{"formula": "aniline adsorbed on chlorinated monoclinic HfO2(-111), with 2.3 terminal Cl and 6.9 bridging Cl per nm²", "case": "non-dissociative adsorption, θ = 0.76 nm⁻²", "xc": "r²SCAN+rVV10", "adsorption-induced deformation energy of the surface [eV]": 0.14, "adsorbate preparation energy [eV]": 0.01, "adsorbate-surface interaction energy relative to the deformed fragments [eV]": -0.81, "E_ads,nl (nonlocal dispersion part of the adsorption energy) [eV]": -0.38}
{"formula": "MoCl₅/Si(100)-(2×1) with OH and H on opposite ends of each dimer and every OH on the same side of the row", "case": "non-dissociative adsorption, θ = 0.85 nm⁻²", "xc": "r²SCAN+rVV10", "remark": "the gap nearly closes, so it's sensitive to the cell and method", "adsorption-induced deformation energy of the surface [eV]": 0.31, "adsorbate preparation energy [eV]": 0.54, "adsorbate-surface interaction energy relative to the deformed fragments [eV]": -2.25, "E_ads,nl (nonlocal dispersion part of the adsorption energy) [eV]": -0.49, "ΔZPVE upon adsorption [eV]": 0.01, "highest harmonic vibrational frequency of the adsorbate [cm⁻¹]": 401}
{"formula": "NF3 adsorbed on bare α-Al2O3(0001)", "case": "coverage 0.73 per nm², intact", "xc": "r²SCAN+rVV10", "remark": "at best metastable, as a reacted form is lower in r2SCAN+rVV10", "adsorption-induced deformation energy of the surface [eV]": 0.05, "adsorbate preparation energy [eV]": 0.05, "adsorbate-surface interaction energy relative to the deformed fragments [eV]": -0.70, "E_ads,nl (nonlocal dispersion part of the adsorption energy) [eV]": -0.17, "ΔZPVE upon adsorption [eV]": 0.05, "highest harmonic vibrational frequency of the adsorbate [cm⁻¹]": 1108}
{"formula": "InMe3 adsorbed on α-cristobalite SiO2(101) with 4.9 single silanols per nm²", "case": "coverage 0.61 per nm², intact", "xc": "r²SCAN+rVV10", "adsorption-induced deformation energy of the surface [eV]": 0.15, "adsorbate preparation energy [eV]": 0.06, "adsorbate-surface interaction energy relative to the deformed fragments [eV]": -1.08, "E_ads,nl (nonlocal dispersion part of the adsorption energy) [eV]": -0.30}